We ran LDA on MoO2Cl2 in Pmc21 and found that its max. Γ phonon freq. (computed cell) is 979.8 cm-1.
When intermetallic MnFeInGa in Pmmm is calculated with HSE06 (remark: doubtful), the max. Γ phonon freq. (computed cell) is 233.5 cm-1 and the energy of mixing ΔE_mix (reference states: MnFeGa2 and MnFeIn2, both in space group P4/mmm) is 27.83 meV/atom.
We ran LDA on Se3S in P1 (remark: doubtful: it relaxed to a cell whose proportions differ from the given one's by over 8%) and found that its max. Γ phonon freq. (computed cell) is 387.8 cm-1.
We ran PET-OMat-S (machine-learned potential) on intermetallic MnFe3Al6 in Amm2 and found that its max. Γ phonon freq. (computed cell) is 401.0 cm-1 and its energy of mixing ΔE_mix (reference states: Fe2Al3 and Mn2Al3, both in space group I4/mmm) is 10.10 meV/atom.
We ran PET-OMAD-S (machine-learned potential) on WSbO4 in Pnc2 (fixed WBiO4 cell) (remark: doubtful: it relaxed to a cell whose proportions differ from the given one's by over 8%) and found that its max. Γ phonon freq. (computed cell) is 736.0 cm-1.
We ran r2SCAN+D3(BJ) on 1T-TiS2 and found that its max. Γ phonon freq. (computed cell) is 380.1 cm-1.
We ran r2SCAN on the zirconium lead oxide ZrPbO4 in I-4m2 and found that its max. Γ phonon freq. (computed cell) is 740.6 cm-1.
When the lutetium copper silver oxide Lu3Cu2AgO6 in C2/m is calculated with r2SCAN, the max. Γ phonon freq. (computed cell) is 664.6 cm-1 and the energy of mixing ΔE_mix (reference states: LuCuO2 and LuAgO2, both in space group R-3m) is 15.10 meV/atom.
We ran r2SCAN+D3(BJ) on 1T-HfSe2 and found that its max. Γ phonon freq. (computed cell) is 221.6 cm-1.
When ScCl3 in R-3 is calculated with rVV10, the max. Γ phonon freq. (computed cell) is 342.2 cm-1.
We ran LDA on ordered PbS0.75Te0.25 in Cmmm and found that its max. Γ phonon freq. (computed cell) is 205.5 cm-1.
We ran PET-MAD-S 1.6+D3(BJ) (machine-learned potential) on PoSe2 in C2/m and found that its max. Γ phonon freq. (computed cell) is 185.7 cm-1.
We ran HSE06+D3(BJ) on GaAlTeSe2 in Cm and found that its max. Γ phonon freq. (computed cell) is 360.4 cm-1.
When defect stannite Ga2ZnS4 is calculated with r2SCAN, the max. Γ phonon freq. (computed cell) is 365.2 cm-1.
When TiRu2Al in R-3m (on the lattice of MnRu2Al) is calculated with PET-OMat-S (machine-learned potential), the max. Γ phonon freq. (computed cell) is 352.1 cm-1.
When ordered CaHf0.5Zr0.5GeO5 in P-1 is calculated with r2SCAN (remark: doubtful: the cells may differ in a second way, such as a distortion that only some of them made, so their differences needn't come from the stated change), the max. Γ phonon freq. (computed cell) is 864.9 cm-1.